Calculations on the ligand transfer F* + Al(C2H5)3 → C2H5* + AlF(C2H5)2, which hands C2H5 to a top Zn atom (originally bonded to 4 F and 1 O) on fluorinated wurtzite ZnO(10-10) with 11.9 F/nm² (A = 1.34 nm² per surface cell) with rev-vdW-DF2//r2SCAN+rVV10 (remark: not checked against measurements; the surface is metastable, as it has a lower form) yield an energy of the most strongly bound state found (relative to the separated reactants) of -2.21 eV and a reaction energy (from the most strongly bound state found to the separated products) of 1.49 eV.

With ωB97M-V//r2SCAN+rVV10, we obtain for the ligand transfer F* + Hhfac → hfac* + HF, which hands hfac to a top Zr atom (originally bonded to 6 F) on β-ZrF₄(100) surface (A = 1.54 nm² per surface cell) (remark: not checked against measurements) an energy of the most strongly bound state found (relative to the separated reactants) of -1.49 eV and a reaction energy (from the most strongly bound state found to the separated products) of 0.82 eV.